First-principles data

Crystal & Symmetry & System & Method & Remark & Result \\
\hline
MnK$_6$O$_4$ & P6$_3$mc, hexagonal & - & PET-OMat-S (machine-learned potential) & without LO-TO splitting & maximum zone-center phonon frequency (no LO-TO splitting) 427 cm^-1 \\
NiRu$_3$ & Immm, orthorhombic & P = 1.5 GPa & GGA-PBEsol & - & distance from nickel to the furthest atom in its first coordination sphere 2.746 Å; ΔV/V$_0$ -0.492 % \\